Within PBEsol, SnPb (space group Fm-3m) is found to have a volume of 30 Å³ per atom.
Within r2SCAN+D4, face-centered cubic magnesium is found to have a bulk modulus of 39 GPa. As measured, Mg (hcp, P63/mmc) has a bulk modulus of 36 GPa.
rock-salt BaS (space group Fm-3m) was studied in r2SCAN, where its calculated smallest direct gap equals 2.693 eV. Measurements on BaS (Fm-3m) find a smallest direct gap of 3.94 eV (NaCl type, single crystal, 2 K, direct gap at X point).
Sn5GeSi10 (space group P2) was studied in mBJ, where its hole mass (harmonic mean over directions) equals 0.189 m_e.